Simulation summary

We ran DFT-HSE06 on AgAlSe2 in P3m1 and found that its effective mass of electrons is 0.13 mₑ.

When UO2Cl2 in R-3m is calculated with DFT (LDA) (remark: doubtful), the effective mass of electrons is 5.97 mₑ.

We ran DFT-r2SCAN on Ag3PSe4 in Pmn21, #31 ((001) biaxial strain, ε = -3%) and found that its effective mass of electrons is 0.19 mₑ.

When C2H6Zn in P21/c (on the lattice of C2H6Cd) is calculated with rVV10, the effective mass of electrons is 0.62 mₑ.

We ran DFT-HSE06 on Ta3Pb4NaO12 in Im-3m, #229 (same cell size and shape as NaBa4Ta3O12) and found that its effective mass of electrons is 0.28 mₑ.

When Y4Hf3Si3O18 in Cm is calculated with vdW-DF3-opt1 (remark: doubtful), the effective mass of electrons is 1.50 mₑ.

When C12H10Cl2HgN2O4 in P-1, #2 (at 1 GPa) is calculated with r2SCAN+D3(BJ)-ATM (remark: doubtful: the result may have an error that comes from the set-up or the analysis), the effective mass of electrons is 4.47 mₑ.

We ran HSE06+D3 on C2HgN2Te2 in C2/m, #12 and found that its effective mass of electrons is 0.51 mₑ.

We ran MN15-L on silicon tetrachloride in I-43m, #217 (at 1.5 GPa) and found that its effective mass of electrons is 0.52 mₑ.

We ran DFT (LDA) on NaCaIrH6 in P4/nmm and found that its effective mass of electrons is 0.53 mₑ.

We ran MVS on ScCaRaPO6 in F-43m, #216 (same cell size and shape as RaCaScSbO6) and found that its effective mass of electrons is 1.90 mₑ.

When SiC2N4 in Pn-3m, #224 ((001) biaxial strain, ε = +1%) is calculated with DFT-r2SCAN, the effective mass of electrons is 1.22 mₑ.